First-principles data

Task: estimate the r2SCAN+rVV10 result for Sr₂Pd₆Sn in C2/m.
Answer: energy of formation -0.60 eV per atom

Task: estimate the r²SCAN result for Hg_Al in TiNbMoAl in P4mm (sublattice concentration 1/8).
Answer: density of states within about 0.4 eV of the Fermi level 0.555 states/eV per atom

Q: What does r²SCAN give for Cu_Ag in ZrNi₄Ag in F4̄3m (sublattice concentration 1/4)?
A: The density of states within about 0.4 eV of the Fermi level is 0.686 states/eV per atom.

Q: What does DFT-LDA give for a neutral S-on-Sn antisite in ZrSnS2Se2 in Cm (24-atom cell, from the pure elements)?
A: The defect formation energy is 1.73 eV.

Q: What does r²SCAN give for a neutral S interstitial in La5Pb3S in P63/mcm (36-atom cell)?
A: The density of states within about 0.4 eV of the Fermi level is 0.572 states/eV per atom.

Q: What does GGA-PBEsol give for Fe₂CoPd₃ in P4/mmm?
A: The volume is 13.0 Å³ per atom.

Q: What does HSE give for the Co₂NiCu(100) surface in I4̄m2 (3.5-Å-thick slab) (remark: doubtful: it includes the strain energy of another functional's geometry)?
A: The surface energy is 1.78 J/m².

Task: estimate the vdW-DF3-opt1 result for a slab cut parallel to the (001) plane of Pd₂Al (≈15-Å-thick layer) (remark: doubtful).
Answer: density of states within about 0.2 eV of the Fermi level 0.351 states/eV per atom